Computed values

| compound | symmetry | theory | remark | heat of formation [eV/atom] |
|---|---|---|---|---|
| ordered PbSe$_{0.75}$Te$_{0.25}$ | P4mm, No. 99 | LDA | doubtful: it includes the strain energy of another functional's geometry | -0.44 |
| Ba2Zr2Se3Te3 | Amm2 | GGA-PBEsol | - | -1.40 |
| Li2Ag4ZnPb | R-3m | rSCAN | doubtful: it includes the strain energy of another functional's geometry | -0.13 |
| Sn$_2$S$_2$SeTe | P3m1, No. 156 | PBE+D3 | - | -0.28 |
| In$_4$PAs$_2$Sb | Pm, No. 6 | MACE-MPA-0 (machine-learned potential) | - | -0.19 |
| FeCo2CSn | P4/mmm | revPBE | doubtful: it includes the strain energy of another functional's geometry | 0.09 |
| TaVCN | P31m, No. 157 | PET-OMAD-S (machine-learned potential) | - | -0.80 |
| ordered SnS$_{0.5}$Se$_{0.5}$ | Amm2, No. 38 | rev-vdW-DF2 | - | -0.52 |
| Sn$_2$NF$_4$I | Pmmm, No. 47 | PET-MAD-S 1.6 (machine-learned potential) | - | -1.08 |
| Ni$_3$Cd$_3$S$_4$ | Pm, No. 6 | PET-OMat-S (machine-learned potential) | - | -0.33 |
| Na$_2$CuP | Cmcm, No. 63 | GGA-PBEsol | - | -0.35 |
| NaV3NbO9 | Pmn21 | PBE+U | - | -2.58 |
| CuCoSeTe | R3m, No. 160 | GGA-PBEsol | - | -0.04 |
| PdZr$_3$Ni$_2$Si$_3$ | P3m1, No. 156 | GGA-PBEsol | doubtful: it includes the strain energy of another functional's geometry | -0.49 |
| GaBAs$_2$ | P3m1, No. 156 | PET-OMAD-S (machine-learned potential) | - | 0.04 |
| Fe$_2$PtPd | I4/mmm, No. 139 | LAK | doubtful: it includes the strain energy of another functional's geometry | -0.19 |
| Cs2Pb2F3I3 | Pmm2 | GGA-PBE | - | -1.75 |
| TiWSi$_4$ | F222, No. 22 | LDA | - | -0.53 |
| Hf3SnO8 | Cmmm | SCAN | doubtful: it includes the strain energy of another functional's geometry | -3.28 |
| PbHfO$_3$ | I4/m, No. 87 | MACE-MPA-0 (machine-learned potential) | - | -2.69 |
| Sr3YVO6 | C2/c | PBE+U | - | -3.21 |
| Sb8Se3Te | P3m1 | GGA-PBE | doubtful: it includes the strain energy of another functional's geometry | -0.07 |
| TlAs | Pm$\bar{3}$m, No. 221 | LDA | - | 0.28 |
| ThRu$_2$Ge$_2$ | I4/mmm, No. 139 | GGA-PBEsol | - | -0.71 |